Calculated properties

PBEsol + non-self-consistent spin-orbit coupling on rescaled r2SCAN geometries gives a freestanding (001) thin film (t = 0.64 nm) of orthorhombic RhSi (Pnma, No. 62) (8 atomic layers, both faces Si-terminated and cut 0.93 Å above the next Rh layer, 300 K, current along [010]) (remark: not checked against measurements) a ballistic conductance per width (Fermi level shifted by -0.2 eV) of 6.20 G₀/nm, a ballistic conductance per width (Fermi level shifted by -0.1 eV) of 6.03 G₀/nm, a ballistic conductance per width (Fermi level shifted by +0.1 eV) of 3.91 G₀/nm and a ballistic conductance per width (Fermi level shifted by +0.2 eV) of 5.18 G₀/nm.